Computed values

Formula & Symmetry & System & Theory & Remark & Result \\
\hline
PSG with a 1:8 P:Si atomic ratio (modeled as Si$_{32}$P$_4$O$_{74}$) & - & one CH4 molecule, at one cell's bottleneck, in a ring of 9 Si, 1 P and 10 O atoms, centred 2.23 Å from the nearest atom of the undisturbed glass, closest contact H to O 2.01 Å & r2SCAN+rVV10 & not checked against measurements; the glass is a bond-switching model & E$_{TS}$ − E$_{gas}$ for permeation (TS: highest point of the easiest path through the glass, gas: free-gas reference state) 1.20 eV; overall diffusion barrier along the optimal minimum-energy path (MEP) through the glass, referenced to the lowest-energy site 1.32 eV; ΔZPE (permeation barrier) 0.15 eV \\
decomposition of adsorbed CCCHCHCCO to adsorbed CCHCHCC and adsorbed CO on the Mo(111) surface & - & - & harmonic transition-state theory on r2SCAN+rVV10//rev-vdW-DF2 & the same calculation in rev-vdW-DF2 missed its lab check on barriers; the saddle has no imaginary mode on a rigid slab; a lower minimum than the products' lies just after the saddle & log10 of the reverse rate coefficient in s⁻¹ per surface site at 300 °C, for unit coverages of the reacting species 11.1 \\
YVB$_4$ & Pbam, no. 55 & r2SCAN structure, axes c < a < b & r2SCAN + Boltzmann transport with a constant mean free path & this method missed its lab check; the bands' parts of the mean Hall coefficient nearly cancel, so unequal scattering could change even its sign; so anisotropic that a polycrystal's value can lie far from the mean & ordinary Hall coefficient for B ∥ a and ω$_{cτ}$ ≪ 1 at 295 K (R$_H$ < 0 for electrons) -27.2 ×10⁻¹⁰ m³/C; weak-field ordinary Hall coefficient at 295 K with the magnetic field along the b axis -20.3 ×10⁻¹⁰ m³/C; weak-field ordinary Hall constant at 295 K for a c-axis field (positive if hole-like) 20.0 ×10⁻¹⁰ m³/C; low-field ordinary Hall constant at 295 K, averaged over field directions (positive if hole-like) -9.18 ×10⁻¹⁰ m³/C \\
EtOH adsorbed on bare Ta(110) & - & coverage 0.81 per nm², intact & r2SCAN+rVV10 & this method missed its lab check; at best metastable, as a reacted form is lower in r2SCAN+rVV10 & adsorbate binding energy E$_b$ (more negative = stronger binding) -1.24 eV \\
amorphous indium gallium oxide (1:1 In:Ga) with one O replaced by Cl & - & at an O site originally bonded to Ga at 1.85 Å, Ga at 1.88 Å, Ga at 2.04 Å & DFT (r2SCAN) & a learned potential made the glass; not checked against measurements; one site in one model & ΔE for filling V_O with ½Cl$_2$ (q = 0 → +1, E$_F$ = E$_{CBM}$, negative if favorable) -2.28 eV; ΔE for filling V_O with ½Cl$_2$ (q = +2 → +1, E$_F$ = E$_{CBM}$, negative if favorable) -1.61 eV \\
SiCl$_2$SiCl$_3$ surface species on a Mo$_3$Si(110) slab with silicon termination & - & - & RPBE//rev-vdW-DF2 & the same calculation in rev-vdW-DF2 missed its lab check & formation energy (gas-phase references: HCl, SiH$_4$, H$_2$) -3.68 eV \\
interstitial O$_2$ molecule in a-InGaZnO of composition In:Ga:Zn = 5:1:6 & - & at a site beside a void where it rests at charge 0 as a triplet O2 molecule, with O bonded to Zn at 2.41 Å, and O bonded to Zn at 2.44 Å, Zn at 2.47 Å, Fermi level at the conduction band minimum, against O2 gas & DFT (r2SCAN) & a learned potential made the glass; not checked against measurements, and a related check on crystals missed; without dispersion; one site in one model & E$_f$ (q = 0) 0.81 eV; E$_f$ (q = -1) 0.48 eV \\
gaseous RuCp(SiH3)(CO) & - & name: carbonyl(cyclopentadienyl)(silyl)ruthenium & ωB97X-D3(BJ) & - & minimum Ru–C distance between central atom and ligand 1.861 Å; longest centre–ligand distance r$_{max}$(Ru–C) 2.259 Å; interatomic distance d(Ru-Si) 2.182 Å; C–Ru–Ct angle (Ct = cyclopentadienyl centroid) 131 deg; C-Ru-Si bond angle 90 deg; ∠Cp–Ru–Si 136 deg \\